First-principles data

At the PET-MAD-S 1.6 (machine-learned potential) level, Cd3S2Se (Cc) shows a formation enthalpy of -0.81 eV/atom.